First-principles data

Formula  Space group  Case  Functional  Theoretical E<sub>g</sub> [eV]
tetragonal ScTiPd<sub>6</sub>  P4/mmm, No. 123  +2% isotropic strain within the (001) plane  vdW-DF2  0.00